A two-dimensional crystal of NbWTe3S (with the lattice vectors of NbWSe3S) was studied in PBEsol, where its work function equals 4.72 eV.

A two-dimensional crystal of HfSe2 (with the lattice vectors of HfS2) was studied in RPBE+SOC (remark: doubtful), where its work function equals 4.91 eV.

A sheet of WReS4 was studied in r²SCAN, where its work function equals 4.47 eV.

Within LDA, a two-dimensional crystal of Ga2SeTe2 is found to have a work function of 5.26 eV.

A sheet of In2Sb2Se3Te3 (on the lattice of Bi2Sb2Se3Te3) was studied in LDA (remark: doubtful), where its work function equals 5.65 eV.

A two-dimensional crystal of CrAsSe4 (biaxial in-plane strain ε = -3%) was studied in HSEsol (remark: doubtful: this k-mesh is coarse for a metal), where its work function equals 5.62 eV.

A sheet of MoReSe4 (+1.6% uniaxial strain in its plane, at right angles to a shortest lattice vector) was studied in r²SCAN, where its work function equals 4.56 eV.

Within WC, a sheet of W4Te3S5 (+0.75% biaxial strain in its plane) (remark: doubtful) is found to have a work function of 5.08 eV.

A two-dimensional crystal of VOBr (biaxial in-plane strain ε = -0.75%) was studied in LDA, where its work function equals 4.79 eV.

A sheet of TaSnS3Se was studied in MS2 (remark: doubtful), where its work function equals 5.40 eV.

A sheet of HfSiTe (+0.5% biaxial strain in its plane) was studied in BLYP, where its work function equals 4.47 eV.

A two-dimensional crystal of VPBr (biaxial in-plane strain ε = -1%) was studied in PBE (remark: doubtful), where its work function equals 3.89 eV.

Within PBE, a two-dimensional crystal of MoReS4 is found to have a work function of 4.46 eV.

Within PBEsol, a two-dimensional crystal of SnSTe (remark: doubtful) is found to have a work function of 5.19 eV.

Within PBEsol, a two-dimensional crystal of NbWS2Se2 (remark: doubtful) is found to have a work function of 5.79 eV.

A two-dimensional crystal of TiSSe (with the lattice vectors of MoSSe) was studied in PBEsol, where its work function equals 5.66 eV.

Within PBE, a two-dimensional crystal of NbMoSe4 is found to have a work function of 5.47 eV.

Within rev-vdW-DF2, a two-dimensional crystal of PdNb2Te6 (biaxial in-plane strain ε = +1.5%) is found to have a work function of 4.90 eV.

A sheet of Zr2WVSe8 was studied in LDA, where its work function equals 5.30 eV.

Within r²SCAN, a two-dimensional crystal of NiPS3 (remark: doubtful) is found to have a work function of 5.20 eV.

Within PBE, a two-dimensional crystal of TiReS4 (biaxial in-plane strain ε = -0.75%) is found to have a work function of 5.79 eV.

A sheet of CoTe was studied in PBEsol, where its work function equals 4.12 eV.

A two-dimensional crystal of NbWTe4 (+3% in-plane uniaxial strain perpendicular to the shortest lattice vector) was studied in PW91, where its work function equals 4.92 eV.

A two-dimensional crystal of HgSiS3 was studied in HSE06 (remark: doubtful: this k-mesh is coarse for a metal), where its work function equals 4.94 eV.

A two-dimensional crystal of TiSnSSe3 (uniaxial strain εxx = -1%, x ∥ shortest lattice vector) was studied in PBE, where its work function equals 5.52 eV.

A two-dimensional crystal of Sb was studied in PBEsol (remark: doubtful), where its work function equals 3.79 eV.

Within PBE, a sheet of VSnSe4 (-1% uniaxial strain in its plane, at right angles to a shortest lattice vector) is found to have a work function of 5.34 eV.

A two-dimensional crystal of ordered W0.5Mo0.5S2 (in-plane uniaxial ε = +1.5%, ⊥ shortest lattice translation, other dimensions kept constant) was studied in PBEsol (remark: doubtful), where its work function equals 5.68 eV.

Within AM05, a two-dimensional crystal of HfMoSe2Te2 (remark: doubtful) is found to have a work function of 4.98 eV.

Within PBE, a two-dimensional crystal of GeBiSbSe4 (remark: doubtful) is found to have a work function of 5.69 eV.

Within PBE, a sheet of Sn2S2SeTe (remark: doubtful: the cells may differ in a second way, such as a distortion that only some of them made, so their differences needn't come from the stated change) is found to have a work function of 5.03 eV.

Within PBE, a two-dimensional crystal of Li2Ga2S3Te (with the lattice vectors of In2Ga2S3Te) (remark: doubtful) is found to have a work function of 4.71 eV.